TiAlCsO4 in I-4, tetragonal
functional: HSE06
calculated energy gap: 6.1 eV

PdNa in P-6m2, hexagonal
functional: r²SCAN
ρ: 6.27 g/cm^3
energy above the convex hull of competing phases: 72 meV atom⁻¹
cohesive energy E_c: 2.65 eV/atom
density of states at the Fermi energy: 0.30 per eV per atom